Simulation summary

With PET-OMat-S (machine-learned potential), we obtain for cubic WGeO4 in P2_13 an energy relative to the Pnna structure of 102.6 meV/atom.